First-principles data

At the HSE06 with spin-orbit coupling level, Rb2AuAs (Cmcm) shows a band gap by HSE06 with spin-orbit coupling of 1.51 eV and an inversion energy by HSE06 (negative if inverted) of 1.51 eV.
According to HSE06 with spin-orbit coupling, LuPS (P4/nmm) has a band gap by HSE06 with spin-orbit coupling of 0.00 eV.
At the HSE06 with spin-orbit coupling level, BaSnTe$_{4}$Tl$_{2}$ (I-42m) shows a band gap by HSE06 with spin-orbit coupling of 0.69 eV and an inversion energy by HSE06 (negative if inverted) of 1.18 eV.
At the HSE06 with spin-orbit coupling level, Rb2OsO4 (P-62m) (spins: c) shows a band gap by HSE06 with spin-orbit coupling of 1.78 eV.